With r²SCAN+rVV10, we obtain for ethanol adsorbed on amorphous HfO2 with 6.7 OH per nm² (1.19 nm² cell) (remark: one patch of a glass that a learned potential made) a nearest-neighbor distance from the molecule's O to surface Hf of 2.28 Å, a nearest-neighbor distance from the molecule's H to surface O of 1.73 Å, a percentage elongation of the most stretched O-H bond of the adsorbate of 4 % and a net molecular charge in the adsorbed state (Bader partitioning) of 0.01 e.